Relaxed structures from a DFT study of vanadium (V, which isn't a vacancy) on Al's site in YAl3N4 (Cm)

They can include metastable forms and reference structures, such as a clean host or a free molecule. Learned potentials proposed many of the starting structures, and made any amorphous part.

A periodic cell (Al26N36VY9, charge +2), relaxed in r2SCAN with forces of up to 0.33 eV/Å left:
72
Lattice="0 -9.8123 0 9.1326 0 5.0285 -8.6343 -4.9061 5.0669" pbc="T T T"
N 0.147 -4.908 1.349
N 0.168 -8.181 1.357
N 0.166 -1.633 1.357
Al 1.895 -8.194 2.007
Al 1.893 -1.62 2.006
Al 1.852 -4.907 2.089
Al -1.321 -8.124 2.432
Al -1.339 -4.906 2.447
Al -1.323 -1.688 2.433
N 4.711 -8.171 3.433
N 4.722 -4.908 3.423
N 4.708 -1.643 3.432
N -1.109 -9.812 3.464
N -1.201 -6.539 3.459
N -1.202 -3.274 3.458
N 1.229 -11.366 3.958
N -4.625 -9.81 3.959
N 1.229 -8.26 3.958
N -4.647 -6.542 3.955
N 1.301 -4.906 3.972
N -4.649 -3.271 3.955
Al 6.335 -4.907 4.446
Al -5.512 -11.448 4.472
V 0.418 -9.813 4.492
Al -5.516 -8.176 4.473
Al 6.33 -8.177 4.456
Al 0.363 -6.49 4.516
Al -5.524 -4.907 4.455
Al 0.363 -3.323 4.515
Al 6.328 -1.636 4.454
Y 3.223 -8.166 5.034
Y 3.251 -4.905 5.048
Y 3.222 -1.645 5.036
Y 9.124 -0.001 5.024
Y -8.617 -11.446 5.061
Y -2.702 -9.821 5.06
Y -8.617 -8.182 5.062
Y -2.737 -6.531 5.053
Y -2.739 -3.279 5.051
N -2.572 -11.447 6.388
N 0.081 -9.815 6.409
N 3.386 -9.811 6.354
N -2.574 -8.184 6.386
N 3.367 -6.553 6.378
N -2.556 -4.907 6.397
N 3.364 -3.257 6.379
N -5.818 -11.452 6.53
N -5.818 -8.175 6.53
N 6.057 -8.18 6.521
N 0.11 -6.543 6.506
N -5.793 -4.907 6.515
N 6.033 -4.904 6.497
N 0.11 -3.272 6.506
N 6.057 -1.63 6.519
Al -0.885 -11.495 7.142
Al 5.08 -9.812 7.12
Al -0.888 -8.13 7.141
Al 5.068 -6.538 7.127
Al -0.862 -4.908 7.145
Al 5.067 -3.27 7.126
Al -4.044 -11.441 7.51
Al 1.96 -9.812 7.517
Al -4.045 -8.186 7.511
Al 1.889 -6.541 7.493
Al -4.022 -4.906 7.519
Al 1.887 -3.271 7.494
N 2.002 -11.438 8.466
N 2.001 -8.186 8.464
N 1.989 -4.906 8.474
N -1.411 -11.451 9
N -1.411 -8.173 9
N -1.431 -4.906 9.006

A periodic cell (Al26N36VY9, atomic moments summing to 1.8 μB), relaxed in r2SCAN with forces of up to 0.13 eV/Å left:
72
Lattice="0 -9.8123 0 9.1326 0 5.0285 -8.6343 -4.9061 5.0669" pbc="T T T"
N 0.159 -8.167 1.33
N 0.153 -4.907 1.338
N 0.158 -1.645 1.331
Al 1.87 -8.161 2.059
Al 1.859 -4.906 2.078
Al 1.869 -1.651 2.06
Al -1.331 -8.156 2.426
Al -1.333 -4.906 2.444
Al -1.333 -1.654 2.426
N -1.236 -9.811 3.38
N 4.717 -8.177 3.418
N -1.212 -6.537 3.433
N 4.714 -4.907 3.426
N -1.213 -3.274 3.433
N 4.715 -1.636 3.418
N 1.32 -8.111 3.925
N 1.291 -4.905 3.948
N 1.319 -1.699 3.927
N -4.626 -9.812 3.958
N -4.624 -6.539 3.967
N -4.624 -3.274 3.968
Al -5.508 -11.45 4.478
V 0.4 -9.811 4.491
Al -5.509 -8.176 4.478
Al 6.323 -8.18 4.456
Al 0.399 -6.521 4.464
Al -5.514 -4.907 4.476
Al 6.321 -4.907 4.462
Al 0.399 -3.292 4.464
Al 6.322 -1.632 4.455
Y -2.697 -9.813 5.038
Y 3.228 -8.167 5.035
Y 3.216 -4.909 5.034
Y 3.228 -1.647 5.036
Y -2.698 -6.544 5.054
Y -8.624 -4.906 5.065
Y -2.699 -3.272 5.054
N -2.557 -11.441 6.394
N 3.346 -9.813 6.376
N -2.557 -8.188 6.394
N 3.364 -6.539 6.385
N -2.559 -4.908 6.398
N 3.363 -3.278 6.385
N -5.801 -11.438 6.51
N -5.802 -8.186 6.511
N 6.023 -8.175 6.493
N 0.107 -6.541 6.513
N -5.813 -4.906 6.517
N 6.03 -4.906 6.499
N 0.107 -3.273 6.513
N 6.021 -1.637 6.492
N 0.098 -9.812 6.639
Al 5.06 -9.812 7.118
Al 5.066 -6.538 7.127
Al -0.857 -4.907 7.143
Al 5.065 -3.274 7.127
Al -0.864 -11.45 7.162
Al -0.864 -8.175 7.162
Al -4.038 -11.444 7.504
Al 1.885 -9.813 7.515
Al -4.039 -8.181 7.504
Al 1.884 -6.542 7.494
Al -4.043 -4.906 7.504
Al 1.883 -3.272 7.494
N 2.018 -11.457 8.485
N 2.018 -8.17 8.486
N 2.005 -4.907 8.479
N -1.434 -11.453 9.024
N -1.434 -8.171 9.025
N -1.422 -4.906 9.012
Y 0.508 -11.445 10.08
Y 0.508 -8.18 10.082

A periodic cell (Al26N36VY9, charge -2, atomic moments summing to 3.1 μB), relaxed in r2SCAN with forces of up to 0.37 eV/Å left:
72
Lattice="0 -9.8123 0 9.1326 0 5.0285 -8.6343 -4.9061 5.0669" pbc="T T T"
Y -0.006 -9.812 0.012
N 0.167 -8.123 1.282
N 0.138 -4.907 1.315
N 0.169 -1.69 1.281
Al 1.865 -8.114 2.052
Al 1.843 -4.905 2.066
Al 1.863 -1.696 2.055
Al -1.334 -8.15 2.386
Al -1.356 -4.906 2.42
Al -1.332 -1.665 2.386
N -1.337 -9.814 3.179
N 4.675 -8.184 3.428
N -1.241 -6.527 3.405
N 4.691 -4.908 3.437
N -1.242 -3.286 3.408
N 4.674 -1.63 3.43
N 1.359 -7.965 3.848
N 1.242 -4.903 3.924
N 1.353 -1.839 3.852
N -4.506 -9.813 4.033
N 7.183 -9.812 3.96
N 7.157 -6.558 3.974
N -4.609 -6.53 3.966
N -4.609 -3.282 3.964
N 7.157 -3.253 3.975
Al 0.388 -6.524 4.418
Al 0.388 -3.286 4.42
Al -5.45 -11.428 4.495
V 0.497 -9.803 4.537
Al -5.451 -8.197 4.496
Al 6.278 -8.175 4.475
Al -5.508 -4.906 4.49
Al 6.292 -4.906 4.47
Al 6.278 -1.637 4.476
Y -2.492 -9.812 5.042
Y 3.159 -4.909 5.009
Y 3.168 -11.412 5.066
Y 3.171 -8.216 5.066
Y -2.686 -6.551 5.055
Y -2.689 -3.265 5.054
N -2.572 -11.453 6.418
N -2.574 -8.173 6.422
N 3.345 -6.531 6.379
N -2.573 -4.908 6.404
N 3.344 -3.286 6.377
N -5.792 -11.423 6.493
N 3.463 -9.814 6.491
N -5.791 -8.201 6.495
N 6.021 -8.138 6.464
N 0.099 -6.537 6.549
N -5.828 -4.906 6.507
N 6.008 -4.907 6.486
N 0.098 -3.276 6.55
N 6.022 -1.675 6.465
N 0.091 -9.814 6.862
Al 5.052 -6.541 7.109
Al 5.052 -3.272 7.107
Al -0.876 -11.441 7.185
Al 5.169 -9.813 7.174
Al -0.876 -8.184 7.183
Al -0.87 -4.907 7.164
Al -4.06 -11.441 7.507
Al 1.921 -9.814 7.521
Al -4.062 -8.185 7.51
Al 1.894 -6.543 7.514
Al -4.072 -4.908 7.507
Al 1.894 -3.274 7.512
N 2.083 -11.462 8.503
N 2.082 -8.167 8.505
N 2.006 -4.908 8.503
Y 0.505 -11.423 10.018
Y 0.504 -8.203 10.019

A periodic cell (Al26N36VY9, charge -4, atomic moments summing to 1.8 μB), relaxed in r2SCAN with forces of up to 0.14 eV/Å left:
72
Lattice="0 -9.8123 0 9.1326 0 5.0285 -8.6343 -4.9061 5.0669" pbc="T T T"
Y -0.033 -9.804 0.051
N 0.118 -4.874 1.249
N 0.175 -8.104 1.307
N 0.165 -1.694 1.3
Al 1.8 -4.9 2.05
Al 1.883 -8.127 2.08
Al 1.849 -1.677 2.108
Al -3.697 -9.817 2.244
Al -1.406 -8.088 2.304
Al -1.404 -1.713 2.303
Al -1.363 -4.872 2.378
N -1.781 -9.81 2.844
N -1.253 -6.484 3.318
N 4.672 -8.189 3.395
N -1.247 -3.266 3.399
N 4.644 -1.635 3.434
N 4.665 -4.931 3.455
N 1.451 -8.015 3.879
N 1.169 -4.915 3.904
N 1.363 -1.771 3.909
N 7.161 -9.812 3.977
N 7.167 -6.556 3.968
N -4.574 -6.528 3.982
N -4.609 -3.288 3.957
N 7.149 -3.262 3.957
N -4.428 -9.809 4.15
Al 0.348 -6.628 4.387
Al 0.381 -3.238 4.423
Al -5.419 -11.392 4.477
Al -5.409 -8.226 4.501
Al 6.267 -8.148 4.453
Al -5.502 -4.917 4.507
Al 6.285 -4.905 4.462
Al 6.257 -1.67 4.462
V 0.68 -9.706 4.826
Y -2.288 -9.796 5.03
Y -2.617 -6.621 5.048
Y 3.09 -4.928 4.984
Y -2.69 -3.28 5.052
Y 3.217 -11.348 5.158
Y 3.293 -8.271 5.184
N -2.591 -11.462 6.403
N 5.991 -8.004 6.37
N 3.324 -6.489 6.404
N -2.576 -4.946 6.392
N 3.31 -3.325 6.368
N 6.011 -1.817 6.379
N -5.821 -11.422 6.49
N -5.835 -8.193 6.526
N -2.655 -8.208 6.455
N -5.825 -4.91 6.504
N 5.999 -4.894 6.474
N 3.721 -9.835 6.612
N 0.088 -6.518 6.634
N 0.085 -3.292 6.575
N 0.005 -9.829 6.953
Al -0.919 -8.186 7.149
Al 5.046 -6.494 7.104
Al 5.027 -3.305 7.08
Al -0.904 -11.457 7.188
Al -0.886 -4.915 7.187
Al 1.966 -9.798 7.388
Al -4.082 -11.442 7.484
Al -4.119 -8.198 7.519
Al 1.876 -6.542 7.531
Al -4.078 -4.924 7.505
Al 1.887 -3.281 7.524
N 2.113 -11.45 8.464
N 2.132 -8.181 8.483
N 1.997 -4.907 8.549
Y 0.538 -11.416 9.981
Y 0.52 -8.17 9.953

A periodic cell (Al26N36VY9, charge -4, atomic moments summing to 2.9 μB), relaxed in r2SCAN with forces of up to 0.29 eV/Å left:
72
Lattice="0 -9.8123 0 9.1326 0 5.0285 -8.6343 -4.9061 5.0669" pbc="T T T"
Y -0.032 -9.811 0.043
N 0.121 -4.906 1.248
N 0.171 -8.113 1.293
N 0.172 -1.698 1.292
Al 1.803 -4.905 2.047
Al 1.868 -8.133 2.082
Al 1.868 -1.677 2.084
Al -3.689 -9.813 2.236
Al -1.389 -8.101 2.314
Al -1.388 -1.712 2.313
Al -1.348 -4.905 2.389
N -1.766 -9.813 2.879
N 4.658 -8.191 3.417
N -1.232 -6.518 3.364
N -1.233 -3.293 3.365
N 4.657 -1.622 3.418
N 4.66 -4.908 3.454
N 1.423 -8.024 3.878
N 1.184 -4.904 3.907
N 1.419 -1.783 3.879
N 7.164 -9.812 3.97
N 7.155 -6.556 3.97
N -4.589 -6.527 3.964
N -4.589 -3.286 3.964
N 7.152 -3.255 3.968
N -4.445 -9.813 4.141
Al 0.379 -6.605 4.417
Al 0.38 -3.205 4.418
Al -5.421 -11.4 4.482
Al -5.42 -8.226 4.486
Al 6.26 -8.151 4.461
Al -5.496 -4.906 4.5
Al 6.281 -4.906 4.46
Al 6.259 -1.661 4.46
V 0.616 -9.811 4.898
Y -2.656 -13.052 5.047
Y -2.655 -6.577 5.045
Y 3.097 -4.91 4.986
Y -2.352 -9.813 5.053
Y 3.24 -11.363 5.165
Y 3.24 -8.265 5.164
N -2.638 -11.453 6.441
N -2.639 -8.173 6.442
N 6.021 -8.008 6.383
N 3.325 -6.494 6.383
N -2.575 -4.908 6.384
N 3.325 -3.324 6.381
N 6.02 -1.805 6.382
N -5.828 -11.423 6.499
N -5.827 -8.2 6.5
N -5.823 -4.907 6.497
N 6.008 -4.907 6.479
N 3.734 -9.814 6.602
N 0.086 -6.517 6.593
N 0.085 -3.297 6.591
N -0.018 -9.812 6.977
Al 5.044 -6.509 7.088
Al 5.044 -3.305 7.088
Al -0.92 -11.452 7.173
Al -0.921 -8.172 7.172
Al -0.885 -4.907 7.179
Al 1.975 -9.813 7.379
Al -4.111 -11.442 7.51
Al -4.112 -8.184 7.511
Al 1.884 -6.537 7.518
Al -4.076 -4.907 7.497
Al 1.884 -3.279 7.515
N 2.117 -11.454 8.463
N 2.118 -8.176 8.468
N 2.001 -4.907 8.54
Y 0.528 -11.432 9.964
Y 0.525 -8.191 9.963

A periodic cell (Al26N36VY9, charge -3, atomic moments summing to 3.6 μB), relaxed in r2SCAN with forces of up to 0.24 eV/Å left:
72
Lattice="0 -9.8123 0 9.1326 0 5.0285 -8.6343 -4.9061 5.0669" pbc="T T T"
Y -0.001 0 0
N 0.17 -8.12 1.258
N 0.139 -4.908 1.272
N 0.172 -1.693 1.258
Al 1.865 -8.128 2.042
Al 1.867 -1.682 2.043
Al 1.827 -4.906 2.053
Al -1.331 -8.151 2.367
Al -1.345 -4.907 2.392
Al -1.329 -1.66 2.368
N -1.385 -9.811 3.134
N 4.663 -8.195 3.434
N -1.235 -6.52 3.361
N -1.234 -3.292 3.359
N 4.666 -1.619 3.435
N 4.651 -4.907 3.464
N 1.397 -7.982 3.823
N 1.399 -1.825 3.824
N 1.214 -4.901 3.913
N -4.507 -9.814 4.027
N 7.176 -9.812 3.965
N 7.137 -6.56 3.975
N -4.57 -6.532 3.971
N -4.568 -3.28 3.971
N 7.137 -3.252 3.977
Al 0.382 -6.57 4.398
Al 0.382 -3.235 4.395
Al -5.429 -11.431 4.505
Al -5.428 -8.196 4.505
Al 6.267 -8.175 4.474
Al -5.471 -4.906 4.496
Al 6.273 -4.907 4.468
Al 6.268 -1.638 4.476
V 0.362 -9.811 4.689
Y 3.115 -4.907 5.02
Y -2.633 -13.05 5.057
Y 3.164 -11.406 5.072
Y -2.49 -9.81 5.054
Y 3.161 -8.223 5.071
Y -2.635 -6.579 5.056
N 3.35 -6.531 6.379
N -2.566 -4.908 6.389
N 3.351 -3.287 6.38
N -5.799 -11.421 6.491
N -2.619 -11.445 6.456
N 3.475 -9.815 6.495
N -5.798 -8.203 6.49
N -2.618 -8.179 6.457
N 6.014 -8.13 6.451
N -5.813 -4.906 6.49
N 6.01 -4.908 6.48
N 6.016 -1.683 6.453
N 0.106 -6.523 6.582
N 0.105 -3.289 6.587
N 0.102 -9.812 6.985
Al 5.061 -6.539 7.106
Al 5.063 -3.276 7.106
Al -0.89 -11.436 7.16
Al 5.193 -9.812 7.178
Al -0.889 -8.188 7.162
Al -0.87 -4.906 7.173
Al -4.095 -11.444 7.527
Al 1.944 -9.814 7.544
Al -4.093 -8.183 7.526
Al 1.904 -6.54 7.521
Al -4.066 -4.908 7.496
Al 1.903 -3.277 7.521
N 2.114 -11.474 8.51
N 2.114 -8.154 8.512
N 2.042 -4.908 8.513
Y 0.5 -11.424 9.982
Y 0.499 -8.201 9.985

A periodic cell (Al26N36VY9, charge -1, atomic moments summing to 2.5 μB), relaxed in r2SCAN with forces of up to 0.18 eV/Å left:
72
Lattice="0 -9.8123 0 9.1326 0 5.0285 -8.6343 -4.9061 5.0669" pbc="T T T"
N 0.159 -8.151 1.304
N 0.145 -4.907 1.328
N 0.159 -1.661 1.303
Al 1.867 -8.133 2.048
Al 1.866 -1.678 2.049
Al 1.852 -4.906 2.07
Al -1.326 -8.156 2.419
Al -1.346 -4.906 2.434
Al -1.324 -1.654 2.419
N -1.256 -9.811 3.322
N 4.69 -8.18 3.433
N -1.23 -6.529 3.428
N 4.708 -4.906 3.424
N -1.23 -3.282 3.428
N 4.689 -1.633 3.434
N 1.326 -8.017 3.872
N 1.28 -4.904 3.934
N 1.325 -1.792 3.874
N -4.571 -9.811 4.007
N 7.179 -6.553 3.967
N -4.622 -6.535 3.961
N -4.623 -3.279 3.962
N 7.18 -3.259 3.969
Al 0.395 -6.507 4.444
Al 0.395 -3.303 4.446
Al -5.484 -11.44 4.485
V 0.506 -9.809 4.458
Al -5.487 -8.184 4.486
Al 6.299 -8.18 4.471
Al -5.516 -4.908 4.477
Al 6.307 -4.907 4.465
Al 6.299 -1.633 4.471
Y -2.617 -9.816 5.045
Y 3.167 -8.224 5.048
Y 3.197 -4.91 5.023
Y 3.166 -11.401 5.05
Y -2.704 -6.546 5.054
Y -2.704 -3.269 5.054
N -2.557 -11.452 6.407
N -2.558 -8.177 6.406
N 3.356 -6.545 6.369
N -2.572 -4.909 6.403
N 3.354 -3.271 6.369
N -5.794 -11.43 6.499
N 3.421 -9.813 6.465
N -5.793 -8.196 6.501
N 6.036 -8.16 6.49
N 0.102 -6.539 6.522
N -5.822 -4.906 6.512
N 6.018 -4.906 6.491
N 0.101 -3.277 6.523
N 6.036 -1.653 6.489
N 0.1 -9.813 6.736
Al 5.057 -6.545 7.112
Al 5.056 -3.268 7.113
Al -0.862 -11.446 7.177
Al 5.118 -9.813 7.153
Al -0.863 -8.181 7.177
Al -0.868 -4.908 7.151
Al -4.046 -11.447 7.509
Al 1.899 -9.813 7.521
Al -4.045 -8.178 7.51
Al 1.893 -6.543 7.495
Al -4.06 -4.907 7.512
Al 1.892 -3.27 7.495
N 2.042 -11.463 8.498
N 2.041 -8.164 8.497
N 2.005 -4.907 8.48
N -1.437 -4.906 9.018
Y 0.503 -11.437 10.057
Y 0.503 -8.188 10.059
Y 0.501 -4.906 10.091

A periodic cell (Al26N36VY9, charge +1, atomic moments summing to 0.9 μB), relaxed in r2SCAN with forces of up to 0.19 eV/Å left:
72
Lattice="0 -9.8123 0 9.1326 0 5.0285 -8.6343 -4.9061 5.0669" pbc="T T T"
N 0.166 -8.169 1.337
N 0.146 -4.908 1.342
N 0.164 -1.643 1.336
Al 1.879 -8.18 2.031
Al 1.877 -1.632 2.032
Al 1.852 -4.906 2.08
Al -1.324 -8.143 2.427
Al -1.346 -4.906 2.438
Al -1.325 -1.667 2.427
N -1.173 -9.811 3.403
N 4.707 -8.171 3.426
N -1.219 -6.534 3.441
N 4.716 -4.907 3.421
N -1.218 -3.277 3.44
N 4.705 -1.642 3.424
N 1.236 -11.432 3.948
N 1.235 -8.191 3.947
N -4.627 -9.812 3.953
N -4.641 -6.538 3.956
N 1.295 -4.906 3.959
N -4.642 -3.272 3.957
Al 6.325 -4.907 4.45
Al -5.513 -11.448 4.47
V 0.404 -9.811 4.491
Al -5.513 -8.176 4.47
Al 6.323 -8.178 4.454
Al 0.367 -6.503 4.488
Al -5.525 -4.906 4.46
Al 0.368 -3.309 4.487
Al 6.32 -1.635 4.454
Y -2.702 -9.812 5.034
Y 3.209 -8.167 5.026
Y 3.235 -4.905 5.041
Y 3.208 -1.645 5.027
Y -2.726 -6.543 5.051
Y -2.726 -3.272 5.052
N -2.561 -11.438 6.385
N 3.372 -9.812 6.353
N -2.562 -8.191 6.386
N 3.361 -6.55 6.374
N -2.562 -4.909 6.396
N 3.36 -3.262 6.377
N -5.811 -11.447 6.523
N 0.126 -9.815 6.524
N -5.812 -8.177 6.521
N 6.043 -8.177 6.501
N 0.104 -6.54 6.506
N -5.805 -4.907 6.518
N 6.023 -4.905 6.49
N 0.105 -3.274 6.506
N 6.043 -1.634 6.501
Al -0.87 -11.47 7.146
Al 5.072 -9.811 7.11
Al -0.871 -8.156 7.146
Al 5.065 -6.543 7.12
Al -0.863 -4.906 7.142
Al 5.064 -3.267 7.121
Al -4.039 -11.44 7.503
Al 1.918 -9.812 7.502
Al -4.041 -8.186 7.503
Al 1.883 -6.542 7.491
Al -4.034 -4.906 7.512
Al 1.882 -3.271 7.493
N 2.009 -11.444 8.471
N 2.011 -8.18 8.47
N 1.991 -4.907 8.473
N -1.424 -11.45 9.006
N -1.424 -8.173 9.007
N -1.432 -4.907 9.006
Y 0.511 -11.445 10.08
Y 0.512 -8.184 10.08
Y 0.494 -4.904 10.089

A periodic cell (Al26N36VY9, charge +2), relaxed in r2SCAN with forces of up to 0.29 eV/Å left:
72
Lattice="0 -9.8123 0 9.1326 0 5.0285 -8.6343 -4.9061 5.0669" pbc="T T T"
N 0.175 -8.18 1.346
N 0.147 -4.908 1.336
N 0.174 -1.637 1.346
Al 1.844 -8.121 2.12
Al 1.838 -4.908 2.092
Al 1.842 -1.693 2.12
Al -1.319 -8.185 2.448
Al -1.333 -4.909 2.442
Al -1.32 -1.632 2.449
N -1.196 -9.815 3.429
N 4.726 -8.227 3.385
N -1.214 -6.551 3.436
N 4.701 -4.908 3.432
N -1.216 -3.268 3.436
N 4.729 -1.585 3.385
N -4.619 -9.814 3.967
N 1.309 -8.172 3.975
N -4.613 -6.547 3.961
N 1.275 -4.907 3.955
N -4.616 -3.27 3.96
N 1.306 -1.643 3.974
Al -5.496 -4.91 4.39
Al -5.518 -11.444 4.468
Al 0.412 -9.814 4.474
Al -5.518 -8.184 4.469
Al 6.374 -8.183 4.489
Al 0.403 -6.541 4.467
Al 6.316 -4.908 4.465
Al 0.401 -3.275 4.468
Al 6.374 -1.633 4.489
Y -2.685 -9.812 5.041
Y -2.695 -6.543 5.037
Y 3.194 -4.914 5.049
Y -2.699 -3.271 5.036
Y 3.233 -8.174 5.065
Y -8.609 -4.908 5.074
Y 3.23 -1.646 5.063
N -2.582 -11.47 6.387
N 3.347 -9.818 6.385
N -2.583 -8.157 6.388
N 3.362 -6.548 6.392
N 3.359 -3.274 6.39
N -5.812 -11.444 6.533
N 0.084 -9.814 6.511
N -5.813 -8.183 6.533
N 6.025 -8.185 6.472
N 0.08 -6.535 6.509
N -2.619 -4.906 6.492
N 6.03 -4.908 6.493
N 0.083 -3.28 6.509
N 6.026 -1.633 6.473
N -5.727 -4.909 6.565
Al -0.869 -11.449 7.138
Al 5.062 -9.816 7.128
Al -0.87 -8.179 7.137
Al 5.078 -6.542 7.113
Al 5.075 -3.275 7.112
Al -0.788 -4.907 7.173
Al -4.069 -11.406 7.467
Al 1.86 -9.815 7.494
Al -4.07 -8.221 7.468
Al 1.875 -6.556 7.494
V -4.06 -4.906 7.514
Al 1.876 -3.262 7.496
N 1.998 -11.449 8.48
N 1.998 -8.182 8.479
N 1.999 -4.91 8.472
N -1.445 -11.458 9.003
N -1.444 -8.17 9.003
N -1.41 -4.907 9.006
Y 0.501 -11.449 10.087
Y 0.502 -8.18 10.087

A periodic cell (Al26N36VY9, atomic moments summing to 1.8 μB), relaxed in r2SCAN with forces of up to 0.16 eV/Å left:
72
Lattice="0 -9.8123 0 9.1326 0 5.0285 -8.6343 -4.9061 5.0669" pbc="T T T"
N 0.074 -8.16 1.316
N 0.074 -1.659 1.317
N 0.139 -4.91 1.382
Al 1.812 -8.217 2.03
Al 1.812 -1.6 2.03
Al 1.848 -4.909 2.1
Al -1.354 -8.168 2.472
Al -1.352 -4.91 2.47
Al -1.354 -1.65 2.474
N -1.228 -9.815 3.434
N 4.726 -4.908 3.419
N 4.778 -8.042 3.532
N -1.247 -6.543 3.469
N -1.247 -3.277 3.47
N 4.778 -1.773 3.534
N 7.076 -9.813 3.902
N 1.257 -8.18 3.91
N -4.679 -6.529 3.946
N -4.681 -3.286 3.947
N 1.256 -1.634 3.908
N -4.621 -9.814 3.962
N 1.283 -4.907 3.967
Al 0.386 -9.814 4.441
Al -5.52 -11.445 4.466
Al -5.52 -8.183 4.465
Al 0.386 -6.55 4.46
Al -5.61 -4.908 4.479
Al 6.341 -4.907 4.453
Al 0.386 -3.267 4.46
Al 6.356 -8.073 4.565
Al 6.356 -1.741 4.566
Y 9.088 -9.816 5.028
Y 3.179 -8.174 5.005
Y 3.226 -4.91 5.032
Y 3.177 -1.646 5.005
Y -2.769 -13.093 5.055
Y -8.581 -11.42 5.066
Y -2.692 -9.813 5.06
Y -8.581 -8.211 5.066
Y -2.768 -6.533 5.056
N 3.369 -9.816 6.345
N -2.348 -4.907 6.346
N -2.558 -11.463 6.399
N -2.558 -8.164 6.4
N 3.361 -6.554 6.361
N -6.049 -4.908 6.362
N 3.361 -3.265 6.361
N -5.829 -11.454 6.513
N 0.107 -9.813 6.49
N -5.83 -8.177 6.513
N 6.029 -8.168 6.533
N 0.161 -6.575 6.5
N 6.02 -4.907 6.496
N 0.161 -3.24 6.5
N 6.029 -1.65 6.534
Al -0.843 -11.449 7.132
Al 5.058 -9.814 7.121
Al -0.844 -8.177 7.133
Al 5.046 -6.537 7.125
Al -0.674 -4.908 7.097
Al 5.046 -3.279 7.126
Al -4.054 -11.425 7.499
Al 1.886 -9.815 7.465
Al -4.055 -8.203 7.5
Al 1.895 -6.566 7.478
Al 1.896 -3.252 7.479
V -3.459 -4.909 7.849
N 1.913 -4.909 8.425
N 2.017 -11.434 8.459
N 2.018 -8.195 8.458
N -1.367 -11.419 9.018
N -1.368 -8.207 9.019

A periodic cell (Al26N36VY9, charge -2, atomic moments summing to 1.8 μB), relaxed in r2SCAN with forces of up to 0.30 eV/Å left:
72
Lattice="0 -9.8123 0 9.1326 0 5.0285 -8.6343 -4.9061 5.0669" pbc="T T T"
Y 0.019 -3.3 0.011
N 0.073 -8.154 1.334
N 0.074 -1.667 1.337
N 0.126 -4.91 1.399
Al 1.818 -8.21 2.035
Al 1.819 -1.605 2.038
Al 1.842 -4.909 2.091
Al -1.357 -8.162 2.479
Al -1.356 -4.91 2.495
Al -1.357 -1.658 2.48
V 5.057 -9.822 2.935
N -1.176 -9.815 3.422
N 4.735 -4.91 3.376
N 4.788 -7.902 3.469
N -1.225 -6.544 3.49
N -1.229 -3.278 3.492
N 4.782 -1.922 3.476
N 1.295 -8.182 3.919
N 1.294 -1.632 3.921
N -4.639 -9.813 3.959
N -4.67 -6.532 3.958
N 1.305 -4.907 3.968
N -4.667 -3.282 3.96
Al 0.423 -9.813 4.449
Al 6.336 -4.908 4.422
Al -5.532 -11.443 4.461
Al -5.533 -8.185 4.461
Al 6.307 -8.134 4.548
Al 0.417 -6.557 4.474
Al -5.603 -4.907 4.46
Al 0.417 -3.258 4.476
Al 6.304 -1.682 4.553
Y 3.273 -11.386 4.989
Y -2.69 -9.812 4.984
Y 3.276 -8.242 4.979
Y 3.268 -4.907 5.017
Y -8.613 -11.427 5.077
Y -2.755 -6.511 5.089
Y -8.616 -4.911 5.067
Y -2.754 -3.303 5.094
N -6.124 -4.907 6.309
N -2.542 -11.424 6.352
N -2.543 -8.2 6.352
N 3.367 -6.563 6.353
N -2.386 -4.908 6.402
N 3.37 -3.256 6.358
N -5.842 -11.438 6.488
N 0.097 -9.813 6.508
N 3.282 -9.812 6.464
N -5.841 -8.192 6.488
N 0.15 -6.581 6.492
N 6.021 -4.909 6.499
N 0.151 -3.232 6.494
N 6.033 -8.15 6.563
N 6.033 -1.665 6.563
Al -0.855 -11.442 7.132
Al 5.023 -9.812 7.059
Al -0.856 -8.182 7.132
Al 5.04 -6.543 7.131
Al -0.707 -4.907 7.12
Al 5.043 -3.274 7.134
Al -4.047 -11.386 7.452
Al 1.829 -9.813 7.507
Al -4.049 -8.246 7.452
Al 1.891 -6.57 7.454
Al 1.892 -3.249 7.456
N 1.942 -4.91 8.393
N 1.987 -11.459 8.488
N 1.984 -8.169 8.49
N -1.374 -11.425 9.012
N -1.377 -8.199 9.012
N -1.475 -4.907 8.972

A periodic cell (Al26N36VY9, charge -2, atomic moments summing to 3 μB), relaxed in r2SCAN with forces of up to 0.23 eV/Å left:
72
Lattice="0 -9.8123 0 9.1326 0 5.0285 -8.6343 -4.9061 5.0669" pbc="T T T"
N 0.039 -8.116 1.347
N 0.04 -1.707 1.348
N 0.126 -4.91 1.41
Al 1.8 -8.22 2.022
Al 1.8 -1.596 2.022
Al 1.844 -4.908 2.103
Al -1.376 -8.155 2.489
Al -1.371 -4.91 2.494
Al -1.377 -1.666 2.49
V 4.977 -9.814 2.874
N -1.209 -9.817 3.43
N 4.746 -4.909 3.385
N -1.263 -6.533 3.503
N -1.264 -3.288 3.504
N 4.845 -7.911 3.562
N 4.843 -1.906 3.561
N 1.252 -8.175 3.909
N -4.675 -6.528 3.935
N -4.674 -3.285 3.935
N 1.253 -1.639 3.911
N -4.635 -9.813 3.968
N 1.291 -4.906 3.974
N 7.23 -0.002 3.985
Al 0.398 -9.813 4.442
Al -5.63 -4.907 4.405
Al 6.352 -4.907 4.428
Al -5.524 -11.453 4.459
Al -5.524 -8.174 4.459
Al 0.386 -6.55 4.477
Al 0.385 -3.265 4.478
Al 6.397 -8.118 4.556
Al 6.396 -1.697 4.555
Y 3.228 -8.222 4.948
Y -2.694 -9.814 5.022
Y 3.263 -4.909 5.012
Y 3.229 -1.593 4.951
Y -2.782 -13.129 5.115
Y -8.576 -11.413 5.07
Y -8.578 -8.22 5.07
Y -2.781 -6.499 5.114
Y -8.531 -4.912 5.121
N -6.299 -4.908 6.175
N 3.363 -6.573 6.333
N 3.363 -3.245 6.333
N -2.541 -11.44 6.376
N 3.345 -9.813 6.399
N -2.54 -8.188 6.376
N -2.364 -4.908 6.436
N -5.831 -11.449 6.502
N 0.114 -9.813 6.491
N -5.83 -8.18 6.503
N 0.146 -6.584 6.495
N 6.013 -4.908 6.484
N 0.145 -3.23 6.497
N 6.029 -8.169 6.555
N 6.028 -1.646 6.554
Al -0.839 -11.443 7.13
Al 5.041 -9.813 7.111
Al -0.839 -8.182 7.13
Al 5.038 -6.553 7.114
Al 5.039 -3.263 7.114
Al -0.7 -4.908 7.175
Al 1.886 -6.573 7.433
Al 1.886 -3.244 7.433
Al -4.029 -11.415 7.495
Al 1.877 -9.814 7.471
Al -4.029 -8.216 7.495
N 1.916 -4.908 8.332
N 2.013 -11.448 8.46
N 2.013 -8.181 8.461
N -1.339 -11.408 9.012
N -1.34 -8.218 9.011
